* Ru2CuAl3 [P4/nmm], (100) surface, 6.3 Å film: r²SCAN+SOC near-Fermi-level density of states (DOS, window half-width ≈ 0.2 eV) 0.470 states/eV per atom
* Ag5Ga4 [I4/mmm], (110) surface, 21.0 Å film: GAM near-Fermi-level density of states (DOS, window half-width ≈ 0.2 eV) 0.311 states/eV per atom
* PtRh2Ru(100) [I-4m2, tetragonal], 3.8 Å film: r²SCAN near-Fermi-level density of states (DOS, window half-width ≈ 0.2 eV) 1.814 states/eV per atom
* Si2VZr2(100) [P4/mbm, tetragonal], 13.3 Å film: GGA-PBEsol near-Fermi-level density of states (DOS, window half-width ≈ 0.2 eV) 0.736 states/eV per atom, spin polarization around the Fermi energy -6.34 %, largest atomic spin magnetic moment 1.411 μ_B
* TiRh8 [I4/mmm], (110) surface, 11.4 Å film: N12 near-Fermi-level density of states (DOS, window half-width ≈ 0.2 eV) 1.464 states/eV per atom
* Au4RhSc5(110) [P4/mmm, tetragonal], 7.0 Å film: HSE near-Fermi-level density of states (DOS, window half-width ≈ 0.2 eV) 0.561 states/eV per atom
* TaZn8 [I4/mmm, tetragonal]: HSE near-Fermi-level density of states (DOS, window half-width ≈ 0.2 eV) 0.336 states/eV per atom
* Cu4Mg3Zr [R-3m, rhombohedral]: HSE near-Fermi-level density of states (DOS, window half-width ≈ 0.2 eV) 0.350 states/eV per atom